* In8GaBi2 (Immm): PBEsol (remark: without LO-TO splitting) highest-frequency Γ mode without LO–TO splitting 117 1/cm
* Zn₂HgSSe₂ (Imm2): PET-OMat-S (machine-learned potential) (remark: without LO-TO splitting) highest-frequency Γ mode without LO–TO splitting 259 1/cm
* Hf2Ti2N3 (C2/m): PBEsol (remark: without LO-TO splitting) highest-frequency Γ mode without LO–TO splitting 614 1/cm
* GaRbSbH (P3m1): PET-OMAD-S (machine-learned potential) (remark: without LO-TO splitting) highest-frequency Γ mode without LO–TO splitting 1548 1/cm
* Ag₆Au₂Sb (Immm): PET-MAD-S 1.6 (machine-learned potential) (remark: without LO-TO splitting) highest-frequency Γ mode without LO–TO splitting 148 1/cm
* CuSc₄Mg₃ (P4/mmm): MACE-MPA-0 (machine-learned potential) (remark: without LO-TO splitting) highest-frequency Γ mode without LO–TO splitting 228 1/cm
* Ag₈Y (I4/mmm): PBEsol (remark: without LO-TO splitting) highest-frequency Γ mode without LO–TO splitting 172 1/cm
* ordered Mg₀.₂₅Zn₀.₇₅Se₀.₇₅Te₀.₂₅ (P3m1): PBEsol (remark: without LO-TO splitting) highest-frequency Γ mode without LO–TO splitting 302 1/cm
* InPt₂Ca (P6₃/mmc): PBEsol (remark: without LO-TO splitting) highest-frequency Γ mode without LO–TO splitting 225 1/cm
* Au4Ag5 (I4/mmm): EAM (force field) (remark: without LO-TO splitting) highest-frequency Γ mode without LO–TO splitting 155 1/cm
* RuTi₅ (P4/mmm): PBEsol (remark: without LO-TO splitting) highest-frequency Γ mode without LO–TO splitting 311 1/cm
* AgPtZr₄ (P4/mmm): PBEsol (remark: without LO-TO splitting) highest-frequency Γ mode without LO–TO splitting 228 1/cm